When Hf2ZrTiO8 in I-4, tetragonal is calculated with DFT-PBE (remark: doubtful: it includes the strain energy of another functional's geometry), the energy of mixing from HfZrO4 and HfTiO4 in the I41/a structure is 0.978 meV/atom.